DFT results

We ran MS1 on ZrCoGe (Pnma) and found that its density of states N(E) averaged over approximately EF ± 0.4 eV is 0.652 states/eV per atom.
We ran HSE on W2MoCo2Ni7 (C2/m) and found that its density of states N(E) averaged over approximately EF ± 0.4 eV is 0.615 states/eV per atom.
When TiMoSeTe3 (P-6m2) (in the NbMoSeTe3 lattice) is calculated with LAK, the density of states N(E) averaged over approximately EF ± 0.4 eV is 0.442 states/eV per atom.
When NpNi2Ge2 (P4/mmm) (+1.5% uniaxial strain along [001]) is calculated with HSE12 (remark: doubtful: the result may owe much to the strain of another method's geometry), the density of states N(E) averaged over approximately EF ± 0.4 eV is 0.513 states/eV per atom.
When RuGe2 (I4/mcm) is calculated with vdW-DF-cx, the density of states N(E) averaged over approximately EF ± 0.4 eV is 0.553 states/eV per atom.
We ran GGA-PBEsol on delta-MoN (P63mc) (at 15 GPa) and found that its density of states N(E) averaged over approximately EF ± 0.4 eV is 0.402 states/eV per atom.
We ran r2SCAN+D3(BJ) on C8H8O2Te2 (P-1) (external pressure of 1.5 GPa) and found that its density of states N(E) averaged over approximately EF ± 0.4 eV is 0.086 states/eV per atom.
We ran HSE on MgCuSn2Sb4 (I-4) and found that its density of states N(E) averaged over approximately EF ± 0.4 eV is 0.293 states/eV per atom.
When ZrTiMo2Si2 (Pmn2_1) (in the HfZrMo2Si2 lattice) is calculated with vdW-DF-cx, the density of states N(E) averaged over approximately EF ± 0.4 eV is 0.543 states/eV per atom.
When Pt2Al (Pnma) (-1.2% (010) biaxial strain) is calculated with GGA-PBEsol, the density of states N(E) averaged over approximately EF ± 0.4 eV is 0.371 states/eV per atom, the total energy per atom referenced to zero strain is 3.902 meV atom⁻¹ and the mean in-plane stress σ∥ (positive = tensile) is -3.719 GPa.
We ran r²SCAN on Rh2ZnPdBi8 (Pmmm) and found that its density of states N(E) averaged over approximately EF ± 0.4 eV is 0.387 states/eV per atom and its energy relative to the I4/mmm ordering is 4.423 meV atom⁻¹.
When CrTa4NbSi6 (P2/m) is calculated with LDA, the density of states N(E) averaged over approximately EF ± 0.4 eV is 0.663 states/eV per atom, the degree of spin polarisation around EF is 4.97 % and the maximum local spin moment is 2.194 μ_B.